Ga2 Mg6 N1 (Fm-3m) was studied in r2SCAN+D3(BJ), where its volume equals 17 Å³ per atom.
Au1 Cu2 Zn3 (P4/mmm) was studied in optB88-vdW, where its volume equals 14 Å³ per atom.
FeAlGe (P4/nmm) was studied in PBEsol, where its volume equals 14 Å³ per atom.
Within PET-OMAD-S+D3(BJ) (machine-learned potential), 1T-HfS2 (P-3m1) (at 4 GPa) is found to have a volume of 19 Å³ per atom.
Within r2SCAN, Au3 Sb1 (I4/mmm) is found to have a volume of 19 Å³ per atom.
Ba1 Ca2 S3 (Immm) was studied in PBEsol, where its volume equals 27 Å³ per atom.
Within PBEsol, Ag1 Ca2 Pd3 (R-3m) is found to have a volume of 19 Å³ per atom.
CdZn4S2Te3 (R3m) was studied in r2SCAN+SOC, where its volume equals 26 Å³ per atom.
Within r2SCAN, Fe2 In3 Mn1 (P4/mmm) is found to have a volume of 17 Å³ per atom.
La3CaAu (Pm-3m) was studied in vdW-DF-cx, where its volume equals 40 Å³ per atom.
Within optB88-vdW, Hg3 S4 Sb1 (P-43m) is found to have a volume of 30 Å³ per atom.
ordered ZrTa0.5Nb0.5Ge (Immm) was studied in mBEEF, where its volume equals 18 Å³ per atom.